Calculated properties

Task: estimate the r2SCAN on r2SCAN+rVV10 geometries result for a surface Hf atom (bonded to 6 O and N, and to F of the adsorbate; 1.6 Å below the adsorbate-free surface's top heavy atom) beside intact adsorbed MoF6 on aminated (001)-oriented monoclinic HfO2 with surface densities of 3.8 nm⁻² for bridging NH2 and 3.8 nm⁻² for bridging OH (surface coverage 0.95 nm⁻²) (remark: the surface is metastable, as it has a lower form; at best metastable, as a reacted form is lower).
Answer: ground-state Bader charge of Hf 2.65 e and q_Bader(Hf) with the core hole (hole charge included) 2.79 e